[r²SCAN+rVV10] ScF₃(100) with a PaAs₂(001) overlayer (remark: this method failed a lab check: work of separation): work of separation = 0.841 J/m²
[r²SCAN+rVV10] SnO₂(101) with a Sb₂Te₃(0001) overlayer: work of separation = 0.451 J/m², shortest distance across = 2.82 Å, interface dipole = -1.07 eV
[r²SCAN+rVV10] GeS(001) with a cubic ZrO₂(110) overlayer: work of separation = 1.02 J/m², shortest distance across = 1.87 Å, interface dipole = -0.523 eV
[r²SCAN+rVV10] HfSe₂(0001) with a V(110) overlayer (remark: this method failed a lab check: work of separation): work of separation = 1.66 J/m²
[r²SCAN+rVV10] La₂BiO₂(101) with a Na(110) overlayer: work of separation = 1.06 J/m², shortest distance across = 2.21 Å, contact potential = -0.241 eV
[r²SCAN+rVV10] ZrN(001) with a Pb(001) overlayer: work of separation = 1.21 J/m², work of adhesion (at most twice the metal's surface energy) = 0.933 J/m², contact angle = 0 degrees, spacing = 2.95 Å
[r²SCAN+rVV10] Ia-3 Sc2O3(110) on F-43m AlP(110): work of separation = 1.05 J/m², shortest distance across = 1.81 Å, interface dipole = -2.03 eV
[r²SCAN+rVV10] Pnma ZrGe(110) on Im-3m W(110): work of separation = 3.80 J/m², shortest distance across = 2.55 Å, contact potential = -1.02 eV
[r²SCAN+rVV10] CuGaSe₂(110) with an AgI(110) overlayer: work of separation = 0.301 J/m², shortest distance across = 2.61 Å, interface dipole = 0.0858 eV
[r²SCAN+rVV10] InP(100) with a RbSmO₂(0001) overlayer: work of separation = 0.305 J/m², shortest distance across = 3.53 Å, interface dipole = -2.08 eV
[r²SCAN+rVV10] SiS₂(010) with a Mn₂Au(110) overlayer (remark: this method failed a lab check: work of separation): work of separation = 0.611 J/m²
[r²SCAN+rVV10] Fm-3m Ag(110) on P21/c LaTaO4(100) (remark: this method failed a lab check: work of separation): work of separation = 0.907 J/m²
[r²SCAN+rVV10] YSe(100) with an In(101) overlayer: work of separation = 1.06 J/m², shortest distance across = 3.18 Å, contact potential = 1.19 eV
[r²SCAN+rVV10] KO(010) with a MgO(100) overlayer: work of separation = 0.369 J/m², shortest distance across = 2.27 Å, interface dipole = 1.65 eV
[r²SCAN+rVV10] Nb₅Ge₃(110) with a Cu₃Au(110) overlayer: work of separation = 3.87 J/m², shortest distance across = 2.37 Å, contact potential = 0.513 eV
[r²SCAN+rVV10] GaAs(100) with an orthorhombic CaSnO₃(010) overlayer, coincidence cell 2: work of separation = 1.67 J/m², shortest distance across = 1.94 Å, interface dipole = -0.0111 eV
[r²SCAN+rVV10] Sr₃Ti₂O₇(001) with an As₂Te₃(100) overlayer: work of separation = 0.254 J/m², shortest distance across = 2.90 Å, interface dipole = 0.560 eV
[r²SCAN+rVV10] P63mc CdSe(10-10) on Pnnm OsSb2(101): work of separation = 0.915 J/m², shortest distance across = 2.67 Å, interface dipole = 0.257 eV
[r²SCAN+rVV10] RuTe₂(100) with a Ba₅Sb₄(100) overlayer: work of separation = 1.06 J/m², shortest distance across = 2.82 Å, interface dipole = -0.400 eV
[r²SCAN+rVV10] P63mc GaN(11-20) on F-43m AlP(110): work of separation = 1.69 J/m², shortest distance across = 1.79 Å, interface dipole = -0.685 eV
[r²SCAN+rVV10] I-42m Cu2ZnGeS4(103) on I-42d CuInS2(103), fit 2: work of separation = 1.58 J/m², shortest distance across = 2.28 Å, interface dipole = -0.382 eV
[r²SCAN+rVV10] ZnO(10-10) with a BaTe(100) overlayer: work of separation = 1.39 J/m², shortest distance across = 2.54 Å, interface dipole = -0.884 eV
[r²SCAN+rVV10] FePt(100) with a Pt(100) overlayer, coincidence cell 4: work of separation = 4.76 J/m², shortest distance across = 2.51 Å, contact potential = 1.88 eV
[r²SCAN+rVV10] KMgF₃(100) with a FeAl₃Si₂(001) overlayer (remark: this method failed a lab check: work of separation): work of separation = 0.624 J/m²
[r²SCAN+rVV10] KMgH₃(110) with a ZnSe(110) overlayer: work of separation = 0.980 J/m², shortest distance across = 1.70 Å, interface dipole = 1.69 eV
[r²SCAN+rVV10] As₂S₃(010) with a CsCl(110) overlayer: work of separation = 0.302 J/m², shortest distance across = 3.25 Å, interface dipole = -0.505 eV
[r²SCAN+rVV10] FeAl₃Si₂(100) with a CaTi₂O₄(001) overlayer: work of separation = 2.33 J/m², shortest distance across = 1.85 Å, contact potential = -1.82 eV
[r²SCAN+rVV10] SnTe(111) with an InSe(0001) [P6₃/mmc] overlayer: work of separation = 0.204 J/m², shortest distance across = 3.27 Å, interface dipole = -0.0333 eV
[r²SCAN+rVV10] Zr₃AlN(001) with a Nb₅Te₄(100) overlayer: work of separation = 1.23 J/m², shortest distance across = 2.62 Å, contact potential = 0.0860 eV
[r²SCAN+rVV10] Mo₃Al₂C(100) with a Li(110) overlayer, coincidence cell 3: work of separation = 2.34 J/m², shortest distance across = 2.04 Å, contact potential = -1.09 eV
[r²SCAN+rVV10] MgO(100) with a Cu₂MgSiS₄(010) overlayer: work of separation = 0.318 J/m², shortest distance across = 2.88 Å, interface dipole = -0.115 eV
[r²SCAN+rVV10] Ti(0001) with a Sn(101) overlayer: work of separation = 2.87 J/m², shortest distance across = 2.76 Å, contact potential = -0.605 eV